{"compound": "gaseous HfCpMe3", "system": "name: (cyclopentadienyl)trimethylhafnium", "method": "G0W0@ωB97X-D3(BJ)//ωB97X-D3(BJ)", "remark": "not checked against measurements", "binding energy of occupied level 1 counted down from the HOMO, degenerate levels counted once [eV]": 9.1, "binding energy of occupied level 2 counted down from the HOMO, degenerate levels counted once [eV]": 9.5, "binding energy of occupied level 3 counted down from the HOMO, degenerate levels counted once [eV]": 9.9, "binding energy of occupied level 4 counted down from the HOMO, degenerate levels counted once [eV]": 13.1, "binding energy of occupied level 5 counted down from the HOMO, degenerate levels counted once [eV]": 13.4, "binding energy of occupied level 6 counted down from the HOMO, degenerate levels counted once [eV]": 13.5}
{"compound": "SiO2 on Si0.75Ge0.25(110) strained to Si", "system": "Si dangling bond (backed by three Si, a centre of the Pb family) near the interface, 0.7 Å into the Si0.75Ge0.25 from interface 2, total charge 0, reaction: Si-H → H in one of that atom's back bonds", "method": "r²SCAN", "remark": "one path at one site in one model; the end is hardly a minimum; the same calculation in HSE06 missed its lab check", "back-reaction barrier, Eb,rev [eV]": 0.00, "reaction energy [eV]": 1.92}
{"compound": "clean Ni(111)", "system": "ordered monolayer of the phosphonic acid C11H23O3P (R-PO(OH)2 → RPO3H* + ½ H2, R = undec-10-enyl), 3.85 molecules/nm², 1 per cell", "method": "BEEF-vdW on rev-vdW-DF2 geometries", "remark": "not checked against measurements", "reaction energy per molecule relative to the uncoated surface and gas-phase molecules (negative = favorable) [eV]": -1.61, "substrate work function before coating [eV]": 5.28}
{"compound": "germanium vacancy close to the interface between SiO₂ and Si₀.₅Ge₀.₅(001) strained to the Si lattice constant", "system": "distance into Si₀.₅Ge₀.₅ from interface 2: 6.2 Å, first coordination shell of 2 Ge and 2 Si", "method": "HISS", "remark": "one site in one model; one charge is only metastable; a nearby site is lower; a lower state of another sort isn't counted; not converged with the cell's size; the same calculation in HSE06 missed its lab check", "energy of the -2/-3 transition level relative to the valence-band edge of Si₀.₅Ge₀.₅ [eV]": 1.54}
{"compound": "HfZrO4", "space_group": "Pc", "system": "Si on Hf's site next to W on Hf's site, polar orthorhombic phase, Hf and Zr in alternate (001) planes, charge +1, spin 1/2, about C1 symmetry, nucleus: O with 1 W at 1.87 Å and 2 Zr at 2.09 to 2.16 Å, 1.87 Å from the atom with the most spin", "method": "HSE", "p-orbital spin population in the atom's PAW sphere [electrons]": -0.006}
{"compound": "a shorted capacitor of wurtzite Al0.67Sc0.33N (0001) between Mo(110) electrodes", "system": "8 cation planes thick, ordered alloy with zigzag chains of the rarer cation, bcc Mo strained to fit the film, abrupt single-domain model, polarized from bottom to top, with one N vacancy in the layer of cation plane 3 from the bottom, one per 83 Å², neutral cell", "method": "RPBE on r2SCAN+rVV10 geometries", "remark": "not checked against measurements", "uncorrected energy cost of creating a vacancy, taking N₂ at 0 K as the reference state [eV]": 3.57}
{"compound": "reaction Hf(N(CH3)2)* → Hf(CH3NCH2)* + H* on Si-terminated HfSi(210) (axes b < c < a)", "method": "optB88-vdW//rev-vdW-DF2", "remark": "the same calculation in rev-vdW-DF2 missed its lab check; the barrier may be too low, as DFT didn't follow the whole path", "activation energy from the adsorbed reactant [eV]": 0.85}
{"compound": "bilayer of WSiGeN4 (N-Si-N-W-N-Ge-N from the bottom) in AbBcBbA AcCbCcA stacking", "system": "stacking notation starts at the bottom, capitals mark anions", "method": "HSE06-D3(BJ) on r2SCAN+rVV10 geometries", "remark": "not checked against measurements; sensitive to the layer spacing, which this method didn't relax", "ΔE relative to AbBcBbA BaAcAaB stacking [meV per unit cell]": 126.80}
{"compound": "amorphous oxide of In and Ga in the atomic ratio 1:2", "system": "Ga atom (bonded to 4 O at 1.80 to 1.90 Å) (the highest in coupling of 5 such), sample 6, generated by quenching, no defect introduced", "method": "r²SCAN", "remark": "such values missed their lab check; a learned potential made the glass", "⁷¹Ga quadrupole coupling constant (C_Q) [MHz]": 22.0, "EFG tensor asymmetry": 0.85}
{"compound": "polar orthorhombic hafnium dioxide", "space_group": "Pca2₁", "system": "defect pair of a Zr dopant on a Hf site and a N dopant on an O site, charge 0, spin 1/2, on the O site with 3 Hf at a mean 2.10 Å, about C1 symmetry, nucleus: N with 2 Hf at 2.10 to 2.18 Å and 1 Zr at 2.19 Å, part of the defect and with the most spin", "method": "DD-PBE0 on HSE06 geometries", "remark": "the electron may be partly the host's own", "¹⁴N isotropic hyperfine coupling constant [MHz]": 17.7, "¹⁴N anisotropic hyperfine constant b (A∥ = a + 2b) [MHz]": 36.8, "¹⁴N NQCC [MHz]": 6.06, "net spin within the atom's Voronoi cell [electrons]": 0.835}
{"compound": "amorphous oxide with a metal composition of In:Ga:Zn = 2:1:3", "system": "Zn atom (bonded to 5 O; 3.63 Å from the defect) at an O vacancy holding one H (charge -1; as H on metal; the missing O was bonded to 1 In and 3 Zn; nearest metals Zn at 2.0 Å, Zn at 2.2 Å, In at 2.2 Å, Zn at 2.4 Å and Zn at 3.2 Å)", "method": "r²SCAN", "remark": "such values missed their lab check; a learned potential made the glass; it may ionize in a larger cell; metals trap two of the electrons, and in HSE06 such forms are almost never as stable as charge +1", "⁶⁷Zn quadrupole coupling C_Q (eQV_zz/h) [MHz]": -33.1, "EFG tensor asymmetry": 0.54}
{"compound": "OH/H-terminated Ge(100)-(2×1) (one of each per dimer, all OH on the same side of the dimer row)", "system": "N atom (in C11H24HfN3; bonded to 2 C and Hf; accepting an H bond from O; one of 2 alike) of reacted HfCp(NMe2)3 (turned into C11H24HfN3 (with H from the slab, on O)), surface coverage 0.78 nm⁻²", "method": "r2SCAN ΔSCF on r2SCAN+rVV10 geometries", "remark": "its lab check passed, but had no case like this; other products may be lower", "N 1s BE (vs. E_vac of the adsorbate-free surface, one-point calibration to experiment) [eV]": 401.83}
{"compound": "anatase TiO₂(001) hydroxylated to 4.7 terminal OH groups/nm²", "system": "surface Ti atom (bonded to 4 O, and to O of the adsorbate; 1.5 Å below the adsorbate-free surface's top heavy atom) beside reacted acetone (turned into C3H7O2 (with OH from the slab, on Ti)), surface coverage 0.78 nm⁻²", "method": "r2SCAN+rVV10", "remark": "the real surface's full reconstruction is left out; other products may be lower", "d_min(Ti–O) [Å]": 1.77, "distance from Ti to its farthest bonded O neighbor [Å]": 2.04, "Ti–O(ads) bond length [Å]": 1.82}
{"compound": "amorphous oxide of In and Ga in the atomic ratio 2:1", "system": "In atom (bonded to 6 O; 3.48 Å from the defect) at interstitial H (charge -1; as a hydroxyl; nearest metals Ga at 2.5 Å, In at 2.6 Å, In at 2.7 Å, Ga at 2.8 Å and In at 3.5 Å)", "method": "r²SCAN", "remark": "not checked against measurements; a learned potential made the glass; it may ionize in a larger cell; metals trap two of the electrons, and in HSE06 such forms are almost never as stable as charge +1; without the cell's charged background, about 0.2 eV higher per unit of positive charge; with the core hole its sign may differ", "ΔEB(In 1s, initial state) with respect to the pristine-film In average [eV]": -0.23, "change in the atom's initial-state In 1s binding energy on introducing the defect [eV]": -0.07}
{"compound": "Ir(MeCp)(chd) adsorbed on Ir(211) precovered with 7.7 NH per nm²", "system": "1.82 nm² cell, chd: 1,3-cyclohexadiene", "method": "r2SCAN+rVV10//rev-vdW-DF2", "remark": "the same calculation in rev-vdW-DF2 missed its lab check on clean surfaces; an adsorbate's ring lies on the surface, and has nearly left its metal", "adsorbate binding energy (negative = attractive) [eV]": -2.34}
{"compound": "B substituting for Si at the coincidence interface of tetragonal MoSi₂(110) with N-terminated WC-type TaN(0001)", "system": "one solute per 0.71 nm² of interface, lattice-matched at 4:9 surface cells with a 0.1° twist, mismatch strain of 2.8% and 2.5% taken up by TaN", "method": "GGA-PBEsol", "remark": "the same calculation in r2SCAN missed its lab check; an idealized interface, with no sites tried inside the TaN; the fracture surfaces are metastable", "Rice-Wang change in work of separation per solute atom, solute on the MoSi₂ fracture surface (negative if embrittling) [eV]": -0.32}
{"compound": "near-interfacial V_N (F added) in Si₃N₄/Si(001)", "system": "0.3 angstroms inside the Si₃N₄ (amorphous) from interface 1", "method": "r²SCAN", "remark": "one site in one model; the defect moves or rebonds away from this site; includes a wider rearrangement of the stack; its depth differs with its charge; not checked against measurements", "passivation reaction energy referenced to molecular F₂ (EF at Si mid-gap, negative = exothermic) [eV]": -6.00, "reaction energy for passivation by HF with release of 1/2 H₂ (EF at Si mid-gap, negative = exothermic) [eV]": -3.19}
{"compound": "SrTiO3", "space_group": "Pm-3m", "system": "(111) surface, cubic perovskite structure, 15.8 Å slab, relaxed in the 1×1 cell, a cut that shares one atomic plane's atoms between the two sides, with O outermost on one side and Sr and O on the other, on the side cut with Sr and O outermost, for the Ti atom 1.32 Å below the outermost atom", "method": "r²SCAN", "remark": "in r2SCAN the structure is unstable, or nearly so, even before it's strained; may depend on the slab's thickness", "atomic displacement along the outward surface normal from the bulk-truncated position [Å]": 0.04, "lateral displacement relative to the bulk-terminated position [Å]": 0.44, "Bader charge [e]": 2.15, "nearest Ti–O separation [Å]": 1.767}
{"compound": "bare Ti(0001)", "system": "N atom (in C2H6N; bonded to 2 C, and to 2 Ti of the surface) of reacted SiMe2(NMe2)2 (split into C4H10NSi (on Ti), 2 × H (on Ti) and C2H6N (on Ti)), coverage 0.84 per nm²", "method": "r2SCAN ΔSCF on r2SCAN+rVV10 geometries", "remark": "not checked against measurements; other products may be lower", "vacuum-referenced N 1s binding-energy shift (work function of the adsorbate-free surface added) vs. gas-phase SiMe2(NMe2)2 (N bonded to 2 C and Si) [eV]": -0.51, "initial-state part of the N 1s shift (relative to N bonded to 2 C and Si in gaseous SiMe2(NMe2)2, after adding the adsorbate-free surface's work function) [eV]": 2.33, "final-state (screening) part of the N 1s shift (relative to N bonded to 2 C and Si in gaseous SiMe2(NMe2)2, after adding the adsorbate-free surface's work function) [eV]": -2.84}
{"compound": "inward hopping of N at the Cu (100) facet", "system": "θ_N = 5.1 nm⁻² (3 atoms/cell), least-bound atom, IS: lowest subsurface minimum at depth ≤ 2.15 Å, FS: lowest minimum at depth 2.15–4.3 Å, rest of the adlayer still adsorbed", "method": "rev-vdW-DF2", "remark": "not checked against measurements; not the effective barrier, as the route passes a lower minimum that would trap the atom", "ETS − EIS without zero-point energy [eV]": 1.20}
{"compound": "TaH₃F₂···AlH₂F product complex formed by gas-phase ligand exchange between TaH₂F₃ and AlH₃", "system": "multiplicity: singlet", "method": "ωB97X-D3(BJ)", "relative entropy at 298 K and 1 bar (vs. separated reactants) [J/(mol K)]": -141.5, "Ta–Al bond length (additional bond between the reactants) [Å]": 2.78, "Ta-Al Mayer bond order (extra bond between the reactants)": 0.47, "Ta–H bond length (additional bond between the reactants) [Å]": 1.91, "Ta-H Mayer bond order (extra bond between the reactants)": 0.49, "H–Al bond length (additional bond between the reactants) [Å]": 1.69}
{"compound": "gaseous SCl2", "system": "name: sulfur dichloride", "method": "binary-encounter-Bethe (BEB) theory on G0W0 levels//ωB97X-D3(BJ)", "remark": "not checked against measurements", "electron-impact ionisation rate coefficient for Maxwellian electrons at kT = 2 eV [m³/s]": 2.7e-16, "electron-impact ionisation rate coefficient for Maxwellian electrons at kT = 3 eV [m³/s]": 2.2e-15, "electron-impact ionisation rate coefficient for Maxwellian electrons at kT = 5 eV [m³/s]": 1.5e-14, "electron-impact ionisation rate coefficient for Maxwellian electrons at kT = 10 eV [m³/s]": 7.6e-14}
{"compound": "F-modified Al(100) (12.6 F nm⁻² added to the bare surface)", "system": "recoil ejection of AlF from the surface, kick along the outward normal to the group AlF as a whole with ligands that it shared with its neighbours, which has 5 Al-F, 2 Al-Al and 1 F-Al bonds to the surface and whose Al lies 1.16 Å below the highest atom, 1.27 nm² cell at 0 K, one trajectory after a recoil of 13.35 eV", "method": "r2SCAN molecular dynamics", "vertical displacement of AlF at 72.1 fs [Å]": 3.51, "vertical displacement of AlF at 87.09 fs [Å]": 4.02, "vertical displacement of AlF at 107.18 fs [Å]": 4.54, "vertical displacement of AlF at 141.3 fs [Å]": 5.03}
{"compound": "gaseous LaCp2Br", "system": "name: bromobis(cyclopentadienyl)lanthanum", "method": "binary-encounter-Bethe (BEB) theory on G0W0 levels//ωB97X-D3(BJ)", "remark": "not checked against measurements", "electron-impact ionisation rate coefficient for Maxwellian electrons at kT = 2 eV [m³/s]": 1.7e-15, "electron-impact ionisation rate coefficient for Maxwellian electrons at kT = 3 eV [m³/s]": 1.1e-14, "electron-impact ionisation rate coefficient for Maxwellian electrons at kT = 5 eV [m³/s]": 6.1e-14, "electron-impact ionisation rate coefficient for Maxwellian electrons at kT = 10 eV [m³/s]": 2.7e-13}